First-principles data

Formula & Case & Functional & Remark & ΔG$_{ads}$ (harmonic approximation, 200 °C, 10 Pa) [eV] & ΔG$_{ads}$ (harmonic approximation, 300 °C, 10 Pa) [eV] & ΔG$_{ads}$ (harmonic approximation, 400 °C, 10 Pa) [eV] \\
\hline
SiHI$_{3}$ on Si-terminated tetragonal MoSi$_{2}$(112) & - & r2SCAN+rVV10//rev-vdW-DF2 & the same calculation in rev-vdW-DF2 missed its lab check on binding energies; a pose with a barely broken bond is lower; some starts fell apart, so it may be short-lived & 0.57 & 0.84 & 1.10 \\
CH$_{3}$NCH$_{2}$ adsorbed on C49 TiSi$_{2}$(021) with Si termination (a < c < b setting) & - & RPBE//rev-vdW-DF2 & the same calculation in rev-vdW-DF2 missed its lab check on binding energies & 0.69 & 0.97 & 1.24 \\
SiO on the (321) surface of molybdenum & - & optB88-vdW//rev-vdW-DF2 & the same calculation in rev-vdW-DF2 missed its lab check on binding energies & -3.08 & -2.82 & -2.57 \\
tmeda adsorbed on Co(0001) & tmeda: tetramethylethylenediamine & rev-vdW-DF2 & this method missed its lab check on binding energies & 0.04 & 0.34 & 0.64 \\
Al(CH3CH(CH2)CH3)2(CH2CHCH2) adsorbed on Al/Ni-terminated NiAl(110) & - & r2SCAN+rVV10//rev-vdW-DF2 & the same calculation in rev-vdW-DF2 missed its lab check on binding energies; some starts fell apart, so it may be short-lived & -0.37 & -0.06 & 0.24 \\
iPr-dad adsorbed on Si-terminated NiSi2(111) & iPr-dad: 1,4-diisopropyl-1,4-diazabutadiene & RPBE//rev-vdW-DF2 & the same calculation in rev-vdW-DF2 missed its lab check on binding energies & 0.64 & 0.95 & 1.25 \\
Al(C$_{2}$H$_{5}$)Cl$_{2}$(ads) on Al$_{3}$Ti(110) with Al termination & - & r2SCAN+rVV10//rev-vdW-DF2 & the same calculation in rev-vdW-DF2 missed its lab check on binding energies & -0.57 & -0.30 & -0.03 \\
MoOI$_{2}$(ads) on Mo$_{5}$Si$_{3}$(110) with Si termination & - & rev-vdW-DF2 & this method missed its lab check on binding energies & -3.25 & -2.93 & -2.61 \\
cyclo[C(CH2CH3)(SiH3)CHCHCHCH] adsorbed on Ni/Si-terminated NiSi(010) (axes b < a < c) & - & r2SCAN+rVV10//rev-vdW-DF2 & the same calculation in rev-vdW-DF2 missed its lab check on binding energies & -1.66 & -1.33 & -1.00 \\
Ir(Me-amd)(CO)2 adsorbed on Al/Ir-terminated IrAl(110) & Me-amd: N,N'-dimethylacetamidinate & rev-vdW-DF2 & this method missed its lab check on binding energies & -1.34 & -1.00 & -0.65 \\
Rh(CH$_{2}$CHCH$_{2}$)(CO)$_{2}$ adsorbed at the Si-terminated (011) face of MnP-structured RhSi, with axes b < a < c & - & RPBE//rev-vdW-DF2 & the same calculation in rev-vdW-DF2 missed its lab check on binding energies & 0.51 & 0.82 & 1.13 \\
RuO$_{4}$ adsorption on Ru/Si-terminated CsCl-type RuSi(110) & - & RPBE//rev-vdW-DF2 & the same calculation in rev-vdW-DF2 missed its lab check on binding energies & -1.81 & -1.54 & -1.27 \\
CH$_{2}$CHCHCH$_{2}$ on the (10$\bar{1}$1) surface of ruthenium & - & RPBE//rev-vdW-DF2 & the same calculation in rev-vdW-DF2 missed its lab check on binding energies & 0.03 & 0.32 & 0.61 \\
IrF$_{3}$ adsorbed on Si-terminated IrSi(011) (axes b < a < c) & - & optB88-vdW//rev-vdW-DF2 & the same calculation in rev-vdW-DF2 missed its lab check on binding energies; some starts fell apart, so it may be short-lived & -3.60 & -3.31 & -3.02 \\
H2O adsorbed on Ir(211) & - & rev-vdW-DF2 & this method missed its lab check on binding energies & 0.33 & 0.54 & 0.74 \\
Mo(CO)6/Mo3Si(110) (Si-terminated) & - & r2SCAN+rVV10//rev-vdW-DF2 & the same calculation in rev-vdW-DF2 missed its lab check on binding energies & 0.76 & 1.00 & 1.25 \\
cyclo[CH2CH2CH2CH2CH2CH2] adsorbed on Mo/N-terminated β-Mo2N(001) & - & optB88-vdW//rev-vdW-DF2 & the same calculation in rev-vdW-DF2 missed its lab check on binding energies & 0.30 & 0.53 & 0.75 \\
Cu(P(CH3)3)(acac) adsorbed on Cu(111) & acac: acetylacetonate & r2SCAN+rVV10//rev-vdW-DF2 & the same calculation in rev-vdW-DF2 missed its lab check on binding energies & -0.93 & -0.64 & -0.36 \\
CH$_{3}$CH$_{2}$CHCH$_{2}$ on the (111) surface of rhodium & - & r2SCAN+rVV10//rev-vdW-DF2 & the same calculation in rev-vdW-DF2 missed its lab check on binding energies; the slab's lower magnetic state isn't used & -0.44 & -0.17 & 0.09 \\
Al(CH$_{3}$)ClF(ads) on Al$_{3}$Ta(110) with Al termination & - & optB88-vdW//rev-vdW-DF2 & the same calculation in rev-vdW-DF2 missed its lab check on binding energies & -0.71 & -0.44 & -0.18 \\
adsorbed cyclo[CH(CH$_{2}$CH$_{3}$)CH$_{2}$CH$_{2}$CH$_{2}$CH$_{2}$] on the Al-terminated RuAl(100) surface & - & rev-vdW-DF2 & this method missed its lab check on binding energies & 0.66 & 0.92 & 1.16 \\
HCHO on Al-terminated θ-CuAl$_{2}$(001) & - & r2SCAN+rVV10//rev-vdW-DF2 & the same calculation in rev-vdW-DF2 missed its lab check on binding energies & -1.50 & -1.23 & -0.97 \\
NiF$_{2}$ adsorbed on δ-Ni$_{2}$Si(100) (b < a < c setting) with Ni termination & - & RPBE//rev-vdW-DF2 & the same calculation in rev-vdW-DF2 missed its lab check on binding energies; a pose with a barely broken bond is lower; some starts fell apart, so it may be short-lived & -0.75 & -0.50 & -0.25 \\
CH3NCCH2 adsorbed on Al/Sc-terminated Al3Sc(111) & - & RPBE//rev-vdW-DF2 & the same calculation in rev-vdW-DF2 missed its lab check on binding energies & 0.05 & 0.34 & 0.63 \\